[PBE] HfSn3O8 [P-4m2]: V/N = 12 Å³ per atom
[PBE] Co3 Pd1 Te4 [P2/m] (remark: doubtful): shortest center-to-vertex distance in the Pd coordination polyhedron = 2.709 Å, distance from Pd to its farthest first-shell neighbor = 2.801 Å
[LDA] Al2 Ga1 In1 N4 [P-42m], +0.8% uniaxial strain along [001]: effective mass of electrons = 0.21 m_0
[BLYP] Au1 In1 O1 [Cmme] (remark: doubtful): average DOS within approximately ±0.2 eV of the Fermi level = 0.061 states/eV per atom
[PET-OMAD-S (machine-learned potential)] Ge1 Si7 [Amm2], at 6 GPa: softest optical mode frequency at q = 0 (negative if unstable) = 65.98 cm^-1
[PET-MAD-S 1.6+D3(BJ) (machine-learned potential)] Pt3 S2 Se4 [C2/m], -1.6% biaxial strain in the (001) plane: strain energy Es = 4.897 meV per atom, average in-plane stress (tensile positive) = -2.337 GPa
[PBE] CSi3 [P-4m2]: V/N = 15 Å³ per atom
[MS2] TaWMo2P4 [Pmm2], +0.8% biaxial strain in the (001) plane: calculated VBM–CBM gap = 0.0 eV
[PBE+U] Cr2 O7 Sb2 [Fd-3m]: formation energy from the elements = -1.9 eV/atom
[MACE-MPA-0 (machine-learned potential)] Zn2HgSeTe2 [I-4m2], on the lattice of Cd2HgSeTe2: stiffness matrix element C44 = 16.91 GPa, isotropic Poisson ratio (VRH) = 0.232, longitudinal sound speed in the polycrystalline material = 2.892 km s⁻¹, polycrystalline shear wave velocity = 1.709 km s⁻¹, elastic Debye temperature θD = 173.0 K
[GFN1-xTB (tight binding)] CuAu-ordered InGaP2 [P-4m2]: stiffness matrix element C44 = 42.20 GPa, isotropic Poisson ratio (VRH) = 0.306, empirically predicted hardness HV = 4.871 GPa, longitudinal sound speed in the polycrystalline material = 5.205 km s⁻¹, polycrystalline shear wave velocity = 2.754 km s⁻¹, elastic Debye temperature θD = 317.5 K
[PET-MAD-S 1.6 (machine-learned potential)] Al3 Ga2 N6 Sc1 [Cm] (remark: without LO-TO splitting): ω_max(Γ) = 775 cm^-1
[PBEsol] Mo1 P1 Ti1 [Pmn21], +1.2% biaxial strain in the (001) plane: average DOS within approximately ±0.4 eV of the Fermi level = 0.584 states/eV per atom, strain energy Es = 4.694 meV per atom, average in-plane stress (tensile positive) = 4.564 GPa
[PET-MAD-S 1.6 (machine-learned potential)] tantalum(IV) selenide, sheet, -2% uniaxial strain in its plane, at right angles to a shortest lattice vector (remark: without LO-TO splitting): ω_max(Γ) = 261 cm^-1
[PBEsol] Fe1 La2 Mn1 O6 [R-3], +2% uniaxial strain along [0001] (remark: not the ground state): average DOS within approximately ±0.2 eV of the Fermi level = 0.293 states/eV per atom, spin polarization near the Fermi level = -99.94 %, largest local magnetic moment (spin contribution) = 3.590 μB, strain energy Es = 2.978 meV per atom, uniaxial normal stress (compression negative) = 4.219 GPa
[r²SCAN] Ge3 Si2 [R-3m], -1.2% biaxial strain in the (0001) plane: strain energy Es = 4.121 meV per atom, average in-plane stress (tensile positive) = -2.558 GPa